Simulation summary

* Bi2In2Sb2Te9 in C2/m, #12, isolated sheet, 2 ML: HSE06+D3(BJ) E_vac − E_CBM 4.74 eV
* CuNb2O6 (copper niobate) in P-1, #2: r2SCAN (remark: not the ground state) highest spin moment of any atom 0.692 μ_B